Within HSE06, a (010) slab of Y2Cu2Ga (space group C2/c) (d_slab = 10.8 Å) is found to have a vacuum work function of 3.32 eV.

A (110) film of HfPtPb (about 11 Å thick, with Sn for the outermost Pb) was studied in PBEsol, where its vacuum work function equals 4.44 eV.

The (001) surface of WPt8 (space group I4/mmm) (7.8 Å film) was studied in HSE06, where its vacuum work function equals 5.46 eV.

Within PBEsol, a slab model of the (100) surface of ZrMnPt2 (~8 Å thick, outermost Mn replaced by Ti) (remark: doubtful) is found to have a vacuum work function of 4.18 eV.

Within PBEsol, the (11-20) surface of SrGe2 (space group R-3m) (4.1 Å film) is found to have a vacuum work function of 3.28 eV.

Within LDA+SOC, the (010) surface of Ti5Ge (space group Cmmm) (6.4 Å film) is found to have a vacuum work function of 4.67 eV.

A (110) slab of LiZrRhPb (space group F-43m) (d_slab = 13.7 Å) was studied in LDA, where its vacuum work function equals 3.36 eV.

The point defect N(Se) (site 4 of 5) in a sheet of ordered PtS0.75Se1.25 (6.67% N-doped) was studied in HSE06 (remark: doubtful), where its vacuum work function equals 5.47 eV.

Within PBEsol, a (110) slab of InNiGe (space group F-43m) (d_slab = 4.2 Å) is found to have a vacuum work function of 4.47 eV.

A (110) slab of Y5Te (space group P4/mmm) (d_slab = 8.0 Å) was studied in HSE06, where its vacuum work function equals 2.95 eV.

Within TM, the (10-10) surface of Pt2PdTe6 (space group P-31m) (12.1 Å film) is found to have a vacuum work function of 4.79 eV.

Within r2SCAN, a (11-20) slab of TaVMoC2 (space group R3m) (d_slab = 9.1 Å) is found to have a vacuum work function of 3.85 eV.

A (100) slab of ZrPd2Cu (space group I4/mmm) (d_slab = 7.9 Å) was studied in LDA, where its vacuum work function equals 4.51 eV.

Within PBEsol, a slab model of the (10-10) surface of TiTaAl (~8 Å thick, outermost Al replaced by Ga) is found to have a vacuum work function of 3.99 eV.

Within r²SCAN+rVV10, a (110) slab of Sc5Ru4Ga (space group P4/mmm) (d_slab = 9.1 Å) is found to have a vacuum work function of 4.12 eV.

Within PBEsol, a slab model of the (11-20) surface of IrCu3Al6 (~8 Å thick, outermost Al replaced by Ti) is found to have a vacuum work function of 3.97 eV.